{"compound": "uncovered, distorted (100) face of TaN in its cubic phase", "system": "surface Ta atom (bonded to 5 N, and to O of the adsorbate; 0.7 Å below the adsorbate-free surface's top heavy atom) beside intact adsorbed H2O, coverage 0.65 per nm²", "method": "PBEsol ΔSCF on r2SCAN+rVV10 geometries", "remark": "its lab check passed, but had no case like this; the thin slab distorts; the surface is metastable, as it has a lower form; the slab is probably too thin, so it may be 0.4 eV off; its calibration, in a metal, may not carry over; at best metastable, as a reacted form is lower", "Ta 4f7/2 XPS peak position on a Fermi-referenced binding-energy scale calibrated with one measured line [eV]": 23.75}